Calculated properties

Formula; Space group; Case; Functional; Remark; Specific surface energy [J/m²]; observed
L12 Fe3Pt(111) surface; Pm-3m, no. 221; 6.4 Å film; PBEsol; -; 2.27; -
β-ZrSi; Cmcm; (001) surface, 13.1 Å film; PBEsol; -; 2.03; -
PtNi3Al4(110) surface; P4/mmm, no. 123; 8.2 Å film; LDA; doubtful: it includes the strain energy of another functional's geometry; 1.91; -
TiO; P-62m; (10-10) surface, 11.4 Å film; r2SCAN; doubtful: it includes the strain energy of another functional's geometry; 2.23; -
ordered ZnSe0.5Te0.5(11-20) surface; P3m1, no. 156; 8.4 Å film; PBE+D3; doubtful: it includes the strain energy of another functional's geometry; 0.37; -
MnP-type NiGe(100) surface; -; 10.5 Å film; SevenNet-l3i5 (machine-learned potential); -; 1.33; -
Mo; Im-3m; (111) surface, 5.4 Å film; MACE-MPA-0 (machine-learned potential); -; 3.20; Mo (Im-3m): mean surface energy = 1.96 J/m² (solid at melting point)
CoNiSi4(100) surface; C2/m, no. 12; 6.2 Å film; r2SCAN; doubtful: it includes the strain energy of another functional's geometry; 1.45; -
AlWMo(100) surface; I4mm, no. 107; 6.5 Å film; PBEsol; -; 3.10; -
MoP2(010) surface; Cmc21, no. 36; 22.3 Å film; PBEsol; -; 1.59; -
W2MoSi4Ge2(001) surface; C2, no. 5; 13.4 Å film; PET-OMat-S (machine-learned potential); -; 1.22; -
ordered InAs0.8Sb0.2(100) surface; I-4m2, no. 119; 6.6 Å film; PET-MAD-S 1.6+D3(BJ) (machine-learned potential); -; 0.71; -